Calculated properties

At the DFT-r2SCAN level, LaPb6Sr in P4/mmm, tetragonal shows a net magnetic moment of 0.00 μB/atom.
According to DFT-r2SCAN, the (0001) facet of hexagonal FeGe in P6/mmm, hexagonal has a work function of 5.04 eV.
At the DFT-r2SCAN level, the (112) facet of Be2P4PbSi in I-4, tetragonal (remark: may be polar) shows a surface energy of 0.96 J/m2.
At the DFT-r2SCAN level, the (001) facet of MoTa2 in I4/mmm, tetragonal shows a surface energy of 2.90 J/m2.
According to DFT-r2SCAN, Al3Fe in P4_2/mnm, tetragonal has a bulk modulus of 121 GPa.
According to DFT-r2SCAN, CuO2Pt in Pmna, orthorhombic has a bulk modulus of 183 GPa.
At the DFT-HSE06 level, CaNaO6TaTi in P2_1, monoclinic (temperature: 300) shows a lattice thermal conductivity in its best direction at 300 K by the Boltzmann equation in HSE06 of 3.41 W/(m K), a mean lattice thermal conductivity with one isotope of each element at 300 K by the Boltzmann equation in HSE06 of 3.32 W/(m K), a share of the heat-carrying phonons' scattering that is by four-phonon collisions at 300 K by the Boltzmann equation in HSE06 of 10.4 %, a free path beyond which half of the heat is carried at 300 K by the Boltzmann equation in HSE06 of 18.6 nm, a lattice thermal conductivity along a at 300 K by the Boltzmann equation in HSE06 of 3.28 W/(m K) and a lattice thermal conductivity along b at 300 K by the Boltzmann equation in HSE06 of 3.41 W/(m K).
According to DFT-r2SCAN, Ge3Te4 in Pnma, orthorhombic has a bulk modulus of 24 GPa.
At the Boltzmann equation in r2SCAN level, Tb2SeS2 in Pnma (temperature: 300) shows a mean lattice thermal conductivity in r2SCAN at 300 K of 3.38 W/(m K), a lattice thermal conductivity in its worst direction at 300 K by the Boltzmann equation in r2SCAN of 2.74 W/(m K), a ratio of the best direction's lattice thermal conductivity to the worst's at 300 K by the Boltzmann equation in r2SCAN of 1.63, a mean width of the phonons, as a share of their frequency, at 300 K by the Boltzmann equation in r2SCAN of 1.48 % and a share of the lattice thermal conductivity that is tunnelling between modes at 300 K by the Boltzmann equation in r2SCAN of 5.51 %.
At the r2SCAN+U level, K2Cu(CO3)2 in Fdd2 shows a shear modulus of 15 GPa and a Young's modulus of 40 GPa.
At the r2SCAN+rVV10 level, the (11-20) surface of Ca4Se3S in R3m shows an ionization energy of 5.27 eV.
According to G0W0 with spin-orbit coupling, Mg3MoN4 in Pmn21 has a computed band gap of 4.72 eV.
According to an optimally tuned hybrid with spin-orbit coupling, BaO4Y2 in Pnma, orthorhombic has a computed band gap of 5.64 eV.
At the r2SCAN+rVV10 level, the (310) facet of HfZn in Pm-3m, cubic shows a work function of 4.04 eV.
According to DFT-HSE06, AgCuGaInTe4 in I-4, tetragonal has a computed band gap of 1.05 eV.
At the r2SCAN, of the electrons alone, at long wavelengths level, GaS6Y3 in Cmc2_1, orthorhombic shows a birefringence of 0.062 and a refractive index of 2.437.